First-principles data

Crystal	Space group	Theory	Lightness (L*)	CIE a*	CIELAB yellow-blue coordinate b*	C*ab
tetragonal AlGa2Ta	I-4m2	r2SCAN meta-GGA	77	3	-3	4